Simulation summary

- yttrium-doped wurtzite Al₀.₇₅Sc₀.₂₅N (8.33% of cation sites), (0001) film, in-plane biaxial strain +2%, a single quasi-random Al₃₂Sc₁₂Y₄N₄₈ configuration, best (lowest) unconstrained path found for reversing P in 48 f.u.: r2SCAN meta-GGA (remark: not checked against measurements) ferroelectric switching energy barrier 52.3 meV per formula unit
- o-ZrO₂ (Pca2₁, polar), (001)-oriented layer strained biaxially by -2%, whole-crystal polarization flip where former spacer layers turn polar and former polar layers turn into spacers: DFT-LDA (remark: not checked against measurements) ferroelectric switching energy barrier 38.8 meV per formula unit, ½ΔP on switching, c-axis component 62.0 μC/cm2
- polar orthorhombic (space group No. 29) ZrO₂ co-substituted with Al (6.25% of cation sites) and Ce (3.12% of cation sites) plus compensating O-site vacancies (1.56% of O sites), stress-free, single Zr₂₉Al₂CeO₆₃ special quasirandom structure, lowest-barrier path found without constraints for polarization reversal in 32 formula units: HSE06 on r²SCAN+rVV10 geometries (remark: not checked against measurements) ferroelectric switching energy barrier 12.3 meV per formula unit
- Sc-doped polar orthorhombic (Pca2_1) HfO₂ with Sc on 6.25% of cation sites, compensating vacancies on 1.56% and uncompensated vacancies on 3.12% of the O sites, zero external stress, single Hf₃₀Sc₂O₆₁ SQS cell, concerted ferroelectric switching via tetragonal geometry: DFT (PBEsol) (remark: not checked against measurements) ferroelectric switching energy barrier 62.2 meV per formula unit, E_reversed − E_initial (dopants fixed in place) 13.8 meV per formula unit, ½ΔP on switching, c-axis component 50.6 μC/cm2
- oxygen-deficient ferroelectric o-phase ZrO₂ (Pca2_1), uncompensated, O-site vacancy fraction 4.69%, mechanically free, Zr₃₂O₆₁ cell, homogeneous polarization reversal along the pathway through the tetragonal polymorph: DFT-LDA (remark: not checked against measurements) ferroelectric switching energy barrier 42.9 meV per formula unit, E_reversed − E_initial (dopants fixed in place) 0.0 meV per formula unit, ½ΔP on switching, c-axis component 60.2 μC/cm2
- wurtzite AlN with Zn on 16.7% of the cation sites and Si on 16.7% of the cation sites, stress-free, one quasi-random Al32Zn8Si8N48 cell, uniform polarization reversal through the layered hexagonal structure: DFT (PBEsol) (remark: not checked against measurements) ferroelectric switching energy barrier 291.3 meV per formula unit, E_reversed − E_initial (dopants fixed in place) 0.2 meV per formula unit, ½ΔP on switching, c-axis component 137.4 μC/cm2
- Ca-Hf co-doped wurtzite GaN with 4.17% Ca and 4.17% Hf on the cation sites, stress-free, single Ga₄₄Ca₂Hf₂N₄₈ special quasirandom structure, lowest-barrier path found without constraints for polarization reversal in 48 formula units: r²SCAN+rVV10 (remark: not checked against measurements) ferroelectric switching energy barrier 107.8 meV per formula unit
- polar orthorhombic Hf₀.₅Zr₀.₅O₂ (space group 29) with cation-site Sb at 6.25% and compensating O vacancies on 1.56% of the O sublattice, fully relaxed at zero stress, one Hf₁₅Zr₁₅Sb₂O₆₃ special quasirandom structure, uniform switching path that exchanges the polar and spacer layers: HSE06 on r²SCAN+rVV10 geometries (remark: not checked against measurements; may be too low, as this method's own top may lie elsewhere; another path to the same state is lower) ferroelectric switching energy barrier 43.8 meV per formula unit
- polar orthorhombic ZrO₂ (space group 29) with cation-site Ca at 3.12% and compensating O vacancies on 1.56% of the O sublattice, (001) film, -3% biaxial strain, Zr₃₁CaO₆₃ SQS cell, homogeneous polarization switching via Pbcm with O crossing the cation planes: DFT (PBEsol) (remark: not checked against measurements) ferroelectric switching energy barrier 104.4 meV per formula unit, E_reversed − E_initial (dopants fixed in place) -0.1 meV per formula unit, ½ΔP on switching, c-axis component 63.6 μC/cm2
- polar orthorhombic Hf₀.₅Zr₀.₅O₂ (space group Pca2_1) with 6.25% of the cations replaced by Ga and 6.25% by Ta, zero external stress, single Hf₁₄Zr₁₄Ga₂Ta₂O₆₄ SQS cell, concerted ferroelectric switching via tetragonal geometry: HSE06 on r²SCAN+rVV10 geometries (remark: not checked against measurements) ferroelectric switching energy barrier 31.4 meV per formula unit
- germanium-doped ZrO₂ in the polar Pca2_1 phase, Ge on 6.25% of cation sites, (001) layer under equibiaxial strain of +1%, one Zr₃₀Ge₂O₆₄ special quasi-random cell, domain-wall-free switching with interchange of spacer and polar sublayers: r²SCAN+rVV10 (remark: not checked against measurements) ferroelectric switching energy barrier 12.1 meV per formula unit, E_reversed − E_initial (dopants fixed in place) 0.0 meV per formula unit, ½ΔP on switching, c-axis component 38.7 μC/cm2
- polar orthorhombic (Pca21) Hf0.5Zr0.5O2 with Gd on 3.12% of the cation sites, Ga on 3.12% of the cation sites and compensating vacancies on 1.56% of the O sites, stress-free, one quasi-random Hf15Zr15GdGaO63 cell, uniform polarization reversal with the polar and spacer layers swapping roles: DFT-LDA (remark: not checked against measurements) ferroelectric switching energy barrier 38.8 meV per formula unit, E_reversed − E_initial (dopants fixed in place) 14.6 meV per formula unit, ½ΔP on switching, c-axis component 50.6 μC/cm2
- o-HfO₂ (Pca2₁, polar), stress-free, uniform polarization reversal with the polar and spacer layers swapping roles: HSE06 on r²SCAN+rVV10 geometries (remark: not checked against measurements; may be too low, as this method's own top may lie elsewhere; another path to the same state is lower) ferroelectric switching energy barrier 49.1 meV per formula unit
- lanthanum-doped wurtzite Al₀.₈₃Sc₀.₁₇N (16.7% of cation sites), stress-free, single Al₃₂Sc₈La₈N₄₈ special quasirandom structure, lowest-barrier path found without constraints for polarization reversal in 48 formula units: HSE06 on r²SCAN+rVV10 geometries (remark: not checked against measurements; the path passes a structure below both polar states) ferroelectric switching energy barrier 14.2 meV per formula unit
- wurtzite AlN co-doped with Hf on 4.17% of cation sites and C on 4.17% of anion sites, 0 GPa, one Al₄₆Hf₂C₂N₄₆ quasirandom supercell, spatially uniform +P to −P switching through P6_3/mmc: HSE06 on r²SCAN+rVV10 geometries (remark: not checked against measurements) ferroelectric switching energy barrier 203.1 meV per formula unit
- o-Hf₀.₅Zr₀.₅O₂ (Pca2₁, polar), (001) layer under equibiaxial strain of -2%, one Hf₁₆Zr₁₆O₆₄ special quasi-random cell, domain-wall-free switching with interchange of spacer and polar sublayers: r²SCAN+rVV10 (remark: not checked against measurements) ferroelectric switching energy barrier 66.2 meV per formula unit, ½ΔP on switching, c-axis component 60.5 μC/cm2
- gallium-doped wurtzite AlN (50% of cation sites), 0 GPa, one Al₂₄Ga₂₄N₄₈ quasirandom supercell, spatially uniform +P to −P switching through P6_3/mmc: r²SCAN+rVV10 (remark: not checked against measurements) ferroelectric switching energy barrier 394.5 meV per formula unit, E_reversed − E_initial (dopants fixed in place) 0.0 meV per formula unit
- polar orthorhombic ZrO₂ (space group 29) with cation-site Ba at 3.12% and compensating O vacancies on 1.56% of the O sublattice, (001) layer under equibiaxial strain of 0%, one Zr₃₁BaO₆₃ special quasi-random cell, domain-wall-free switching with interchange of spacer and polar sublayers: HSE06 on r²SCAN+rVV10 geometries (remark: not checked against measurements) ferroelectric switching energy barrier 49.1 meV per formula unit
- polar orthorhombic HfO₂ (space group 29) with cation-site Cd at 9.38% and compensating O vacancies on 4.69% of the O sublattice, stress-free, single Hf₂₉Cd₃O₆₁ special quasirandom structure, collective polarization reversal through the Pbcm intermediate with oxygen crossing the cation planes: r²SCAN+rVV10 (remark: not checked against measurements; includes an atom's hop to another site) ferroelectric switching energy barrier 171.4 meV per formula unit, E_reversed − E_initial (dopants fixed in place) 25.9 meV per formula unit, ½ΔP on switching, c-axis component 69.0 μC/cm2
- polar orthorhombic HfO₂ (space group 29) with cation-site Mg at 3.12% and compensating O vacancies on 1.56% of the O sublattice, (001) layer under equibiaxial strain of -1%, one Hf₃₁MgO₆₃ special quasi-random cell, domain-wall-free switching with interchange of spacer and polar sublayers: DFT (PBEsol) (remark: not checked against measurements) ferroelectric switching energy barrier 74.0 meV per formula unit, E_reversed − E_initial (dopants fixed in place) 21.6 meV per formula unit, ½ΔP on switching, c-axis component 54.2 μC/cm2
- wurtzite AlN alloyed with Sc at 16.7% of cation sites, where Sc-containing and Sc-free basal cation planes alternate, Al₄₀Sc₈N₄₈ cell at zero stress, uniform ferroelectric switching through the h-BN-like structure: r2SCAN meta-GGA (remark: not checked against measurements) ferroelectric switching energy barrier 167.5 meV per formula unit, E_reversed − E_initial (dopants fixed in place) 0.0 meV per formula unit
- polar orthorhombic ZrO₂ (space group 29) with cation-site Sm at 6.25% and compensating O vacancies on 1.56% of the O sublattice, zero external stress, single Zr₃₀Sm₂O₆₃ SQS cell, concerted ferroelectric switching via tetragonal geometry: DFT-LDA (remark: not checked against measurements) ferroelectric switching energy barrier 30.2 meV per formula unit, E_reversed − E_initial (dopants fixed in place) 21.4 meV per formula unit, ½ΔP on switching, c-axis component 49.3 μC/cm2
- carbon-doped Hf₀.₅Zr₀.₅O₂ in the polar Pca2_1 phase, C on 3.12% of cation sites, stress-free, single Zr₁₆Hf₁₅CO₆₄ special quasirandom structure, lowest-barrier path found without constraints for polarization reversal in 32 formula units: r2SCAN meta-GGA (remark: not checked against measurements) ferroelectric switching energy barrier 64.5 meV per formula unit
- polar orthorhombic Hf₀.₅Zr₀.₅O₂ (space group 29) with cation-site Mg at 3.12% and compensating O vacancies on 1.56% of the O sublattice, fully relaxed at zero stress, one Zr₁₆Hf₁₅MgO₆₃ special quasirandom structure, uniform switching path that exchanges the polar and spacer layers: HSE06 on r²SCAN+rVV10 geometries (remark: not checked against measurements; may be too low, as this method's own top may lie elsewhere; another path to the same state is lower) ferroelectric switching energy barrier 58.3 meV per formula unit
- Pca2₁ HfO₂ with 12.5% Nb on cation sites and 6.25% N on anion sites, stress-free, single Hf₂₈Nb₄O₆₀N₄ special quasirandom structure, collective polarization reversal through the Pbcm intermediate with oxygen crossing the cation planes: r²SCAN+rVV10 (remark: not checked against measurements) ferroelectric switching energy barrier 150.9 meV per formula unit, E_reversed − E_initial (dopants fixed in place) 11.6 meV per formula unit, ½ΔP on switching, c-axis component 67.5 μC/cm2
- polar orthorhombic HfO₂ (space group Pca2_1) with 3.12% of the cations replaced by Y and 3.12% by Nb, zero external stress, single Hf₃₀YNbO₆₄ SQS cell, concerted ferroelectric switching via tetragonal geometry: DFT-LDA (remark: not checked against measurements) ferroelectric switching energy barrier 70.1 meV per formula unit, E_reversed − E_initial (dopants fixed in place) -1.5 meV per formula unit, ½ΔP on switching, c-axis component 56.7 μC/cm2
- polar orthorhombic (Pca21) ZrO2 with Be on 6.25% of the cation sites and compensating vacancies on 3.12% of the O sites, stress-free, one quasi-random Zr30Be2O62 cell, uniform polarization reversal with oxygen crossing the cation planes, through Pbcm: r2SCAN meta-GGA (remark: not checked against measurements) ferroelectric switching energy barrier 144.7 meV per formula unit, E_reversed − E_initial (dopants fixed in place) 15.3 meV per formula unit, ½ΔP on switching, c-axis component 69.1 μC/cm2
- polar orthorhombic Hf₀.₅Zr₀.₅O₂ (space group 29) with cation-site Sc at 6.25% and compensating O vacancies on 1.56% of the O sublattice, (001) film with εxx = εyy = -3% in the film plane, one Hf₁₅Zr₁₅Sc₂O₆₃ SQS supercell, all polar units switched together via the tetragonal phase: r²SCAN+rVV10 (remark: not checked against measurements) ferroelectric switching energy barrier 48.5 meV per formula unit, E_reversed − E_initial (dopants fixed in place) 7.2 meV per formula unit, ½ΔP on switching, c-axis component 58.9 μC/cm2
- wurtzite ZnO with Mg on 50% of the cation sites, (0001) film at 0% biaxial strain, one quasi-random Zn24Mg24O48 cell, uniform polarization reversal through the layered hexagonal structure: HSE06 on r²SCAN+rVV10 geometries (remark: not checked against measurements) ferroelectric switching energy barrier 206.7 meV per formula unit
- yttrium-doped wurtzite GaN (50% of cation sites), stress-free, single Ga₂₄Y₂₄N₄₈ special quasirandom structure, lowest-barrier path found without constraints for polarization reversal in 48 formula units: HSE06 on r²SCAN+rVV10 geometries (remark: not checked against measurements) ferroelectric switching energy barrier 36.8 meV per formula unit
- polar orthorhombic (space group No. 29) Hf₀.₅Zr₀.₅O₂ co-substituted with Al (6.25% of cation sites) and Ge (3.12% of cation sites) plus compensating O-site vacancies (1.56% of O sites), stress-free, single Zr₁₅Hf₁₄Al₂GeO₆₃ special quasirandom structure, lowest-barrier path found without constraints for polarization reversal in 32 formula units: r²SCAN+rVV10 (remark: not checked against measurements) ferroelectric switching energy barrier 21.0 meV per formula unit
- P-doped wurtzite Al₀.₆₇Sc₀.₃₃N (8.33% anion substitution), stress-free, single Al₃₂Sc₁₆P₄N₄₄ special quasirandom structure, lowest-barrier path found without constraints for polarization reversal in 48 formula units: r²SCAN+rVV10 (remark: not checked against measurements) ferroelectric switching energy barrier 57.0 meV per formula unit